According to r2SCAN, orthorhombic TmMnO3 has a magnetic moment per atom of 1.12 μB/atom.
At the SOGGA level, a sheet of CoS2O6F2 [P-3] (2 layers) shows a magnetic moment per atom of 0.27 μB/atom.
According to rev-vdW-DF2, URh2Ge2 [P4/nmm] (remark: not the ground state) has a magnetic moment per atom of 0.39 μB/atom.
At the rev-vdW-DF2 level, an isolated sheet of tolbachite (CuCl2) (2-layer slab) shows a magnetic moment per atom of 0.31 μB/atom.
According to LDA, the L12 TmIn3 (111) surface (5.3 Å thick layer) has a magnetic moment per atom of 0.36 μB/atom.
According to r2SCAN+D3(BJ)-ATM, the Cs2IrClBr5 (100) surface [I4mm] (3.7 Å thick layer) has a magnetic moment per atom of 0.11 μB/atom.
According to LDA, the (010) surface of CoNiCu4 [Cm] (4.9 Å film) has a magnetic moment per atom of 0.33 μB/atom.
At the r2SCAN level, MnNi3 [P63/mmc] shows a magnetic moment per atom of 1.45 μB/atom. Measurements on MnNi3 (Cu3Au type (L1_2), Pm-3m) find a saturation moment per atom of 1.02 μB.
At the HSE06 level, Mn12SiGe3 [Pm-3m] shows a magnetic moment per atom of 3.07 μB/atom.
At the rMS-RPBEl level, a sheet of CrSeBr [P3m1] (2 layers) shows a magnetic moment per atom of 1.00 μB/atom.
According to r2SCAN, the CmPd3 (111) surface [Pm-3m] (9.4 Å thick layer) (remark: not the ground state) has a magnetic moment per atom of 1.77 μB/atom.
At the CAM-B3LYP level, MgMnSe2 [P-4m2] shows a magnetic moment per atom of 1.25 μB/atom.
According to PBEsol, the YbFe2Ge2 (100) surface [I4/mmm] (7.7 Å thick layer) has a magnetic moment per atom of 0.57 μB/atom.
According to PBEsol, FeOs2RuAl8 [Pm] has a magnetic moment per atom of 0.05 μB/atom.
At the PBEsol level, the (001) surface of MnTiF6 [Fm-3m] (15.8 Å film) shows a magnetic moment per atom of 0.62 μB/atom.
According to r2SCAN, the VCrRuGa (110) surface [F-43m] (6.3 Å thick layer) (remark: doubtful) has a magnetic moment per atom of 0.54 μB/atom.
According to LDA, Zr2VSe6 [C2/m] has a magnetic moment per atom of 0.12 μB/atom.
According to HISS, an isolated sheet of LiCrBr4 [P2/m] (1-layer slab) has a magnetic moment per atom of 0.50 μB/atom.
According to r2SCAN+rVV10, CrZrTaC3 [Imm2] has a magnetic moment per atom of 0.42 μB/atom.
At the PBEsol level, CsVSSe2 [P-1] shows a magnetic moment per atom of 0.10 μB/atom.
According to LDA (VWN), the rock-salt PuSb (001) surface (15.3 Å thick layer) has a magnetic moment per atom of 2.51 μB/atom.
At the HSE06 level, the K2IrBr6 (001) surface [C2/m] (17.8 Å thick layer) shows a magnetic moment per atom of 0.11 μB/atom.
At the HSE06 level, the (001) surface of VAu8 [I4/mmm] (4.0 Å film) (remark: not the ground state) shows a magnetic moment per atom of 0.33 μB/atom.
At the HSE06 level, ZrFe4Si2 [P42/mnm] shows a magnetic moment per atom of 1.47 μB/atom.